Li3LaSe3 [R-3] was studied in HSE06, where its calculated Eg^dir equals 3.65 eV, its bandgap calculated with spin–orbit coupling (SOC) equals 3.31 eV and its calculated minimum vertical band gap in the presence of SOC equals 3.60 eV.

Within HSE06, CsAg2TiCl8 [P-1] is found to have a calculated Eg^dir of 0.57 eV.

TlIn3S5 [C2/m, #12] was studied in HSE06, where its calculated Eg^dir equals 2.65 eV, its bandgap calculated with spin–orbit coupling (SOC) equals 2.52 eV and its calculated minimum vertical band gap in the presence of SOC equals 2.62 eV.

Within HSE06, Rb2KAs2Cl9 [P321] is found to have a calculated Eg^dir of 3.12 eV and a bandgap calculated with spin–orbit coupling (SOC) of 3.09 eV.